First-principles data

compound	space group	case	theory	remark	result
4H-CSi	P6$_{3}$mc, #186	Mg$_\text{Si}$-Ge$_\text{Si}$ pair, first defect on the hexagonal (h) and second on the cubic (k) Si site, net magnetic moment 1 μB when the charge is -1 and 0 μB when it is -2	r2SCAN + one-dimensional multiphonon theory with HSE06 coupling	the pair isn't bound at some charges; from an extrapolated curve; other routes probably dominate; such values missed their lab check badly, and real capture can be far faster	direct multiphonon capture cross-section at 300 K (hole capture at charge -2) 4.3e-16 cm²
α-quartz O$_{2}$Si	-	K$_\text{i}$-C$_\text{O}$ pair, net spin moment: 2 μB for charge +1, 1 μB for charge 0, metastable defect configuration for charge +1	HISS + one-dimensional multiphonon theory with HSE06 coupling	a lower electronic state was found; one vibration describes it poorly; from an extrapolated curve; near or past the s-wave limit, so it only shows fast capture; such values missed their lab check badly, and real capture can be far faster	direct multiphonon capture cross-section at 300 K (hole capture at charge 0) 9.6e-15 cm²
wurtzite AlN	P63mc	Pd on Al's site, net spin 1 μB at charge +2 and 2 μB at charge +1	HISS + one-dimensional multiphonon theory with HSE06 coupling	other routes probably dominate; such values missed their lab check badly, and real capture can be far faster	direct multiphonon capture cross-section at 300 K (hole capture at charge +1) 1.7e-20 cm²
wurtzite GaN	-	Va$_\text{Ga}$-Fe$_\text{Ga}$ pair, net spin moment: 6 μB for charge -2, 5 μB for charge -3, metastable defect configuration for charge -3	r2SCAN + one-dimensional multiphonon theory with HSE06 coupling	the spin is unsure; a lower electronic state was found; from an extrapolated curve; other routes probably dominate; such values missed their lab check badly, and real capture can be far faster	direct multiphonon capture cross-section at 300 K (hole capture at charge -3) 7.3e-24 cm²
baddeleyite-type HfO$_{2}$	-	H$_\text{i}$-Sn$_\text{Hf}$ pair, net magnetization 0 μB (q = +1), 1 μB (q = 0)	HISS + one-dimensional multiphonon theory with HSE06 coupling	one charge is never the lowest (negative U); from an extrapolated curve; near or past the s-wave limit, so it only shows fast capture; such values missed their lab check badly, and real capture can be far faster	direct multiphonon capture cross-section at 300 K (electron capture at charge +1) 6.6e-13 cm²
anatase TiO2	I41/amd	Mg on Ti's site, net spin 1 μB at charge -1 and 0 μB at charge -2	DD-r2SCAN + one-dimensional multiphonon theory with HSE06 coupling	one charge is never the lowest (negative U); other routes probably dominate; such values missed their lab check badly, and real capture can be far faster	direct multiphonon capture cross-section at 300 K (electron capture at charge -1) 8.3e-22 cm²
monoclinic O$_{2}$Zr	P2$_{1}$/c, #14	C$_\text{O}$ center, O site with 4 Zr ligands, mean bond length 2.21 Å, net spin moment 1 μB when the charge is -1 and 0 μB when it is -2	HSE06 + one-dimensional multiphonon theory	one charge is never the lowest (negative U); the host also self-traps holes; from an extrapolated curve; other routes probably dominate; such values missed their lab check badly, and real capture can be far faster	direct multiphonon capture cross-section at 300 K (hole capture at charge -2) 1.8e-24 cm²; direct multiphonon capture cross-section at 450 K (hole capture at charge -2) 1.5e-23 cm²; direct multiphonon capture coefficient at 300 K (hole capture at charge -2) 1.1e-17 cm³/s; activation energy of the capture cross-section near 300 K (hole capture at charge -2) 0.10 eV
β-Si3N4	P63/m	Al on Si's site next to a vacancy of N, on the N site with 3 Si neighbours at a mean 1.73 Å, net spin 0 μB at charge +2 and 1 μB at charge +1	r2SCAN + one-dimensional multiphonon theory with HSE06 coupling	a lower electronic state was found; one charge is never the lowest (negative U); the carrier changes its orbital on the way; such values missed their lab check badly, and real capture can be far faster	direct multiphonon capture cross-section at 300 K (hole capture at charge +1) 4e-24 cm²